Calculated properties

HSEsol predicts that W2SSe3 (space group P3m1) has a computed widest gap in the density of states around E$_{F}$ of 1.295 eV and a computed energy of the lowest unoccupied state relative to the highest occupied state of 1.295 eV.
In the lab, undoped LaAlO3 (amorphous) shows a band gap of 5.6 eV. DFT (LDA) gives lanthanum-site calcium in orthorhombic LaAlO$_{3}$ (lanthanum aluminate) (space group Imma) (12.5% Ca) a computed widest gap in the density of states around E$_{F}$ of 3.639 eV and a computed energy of the lowest unoccupied state relative to the highest occupied state of 0.000 eV.
DFT (LDA) predicts that a neutral tellurium antisite on the zinc site (site 2 of 5) in monoclinic CdZn$_{5}$Se$_{5}$Te (space group Cm) (36-atom cell) (remark: doubtful) has a computed widest gap in the density of states around E$_{F}$ of 0.345 eV.
Measurements on undoped Si (Fd-3m) find a band gap of 1.11 eV (300 K). DFT-r2SCAN predicts that substitutional gallium (site 2 of 4) in monoclinic Si (silicon) (space group C2/m) (3.12% Ga) has a computed widest gap in the density of states around E$_{F}$ of 0.526 eV and a computed energy of the lowest unoccupied state relative to the highest occupied state of 0.000 eV.
r2SCAN+D3(BJ)-ATM predicts that a neutral vacant fluorine site in tetragonal BaCdPF (space group P4/nmm) (32-atom cell) has a computed widest gap in the density of states around E$_{F}$ of 1.151 eV and a computed energy of the lowest unoccupied state relative to the highest occupied state of 0.000 eV.
DFT-HSE06 gives a neutral vacant vanadium site in monoclinic MgV$_{2}$O$_{6}$ (magnesium metavanadate) (space group C2/m) (27-atom cell) a computed widest gap in the density of states around E$_{F}$ of 2.695 eV, a computed energy of the lowest unoccupied state relative to the highest occupied state of 0.614 eV, a total magnetic moment per cell of 3 μB and a max. atomic spin moment m$_{s}$ of 0.846 μB.
DFT-PBE predicts that phosphorus-site oxygen (site 1 of 2) in trigonal Al$_{6}$P$_{5}$N (space group P31m) (1 in 15) has a computed widest gap in the density of states around E$_{F}$ of 1.252 eV and a computed energy of the lowest unoccupied state relative to the highest occupied state of 0.000 eV.
DFT-HSE06 gives a neutral vacant carbon site in zinc-blende germanium carbide (space group F$\bar{4}$3m) (32-atom cell) a computed widest gap in the density of states around E$_{F}$ of 1.249 eV, a computed energy of the lowest unoccupied state relative to the highest occupied state of 0.000 eV and a max. atomic spin moment m$_{s}$ of 0.196 μB.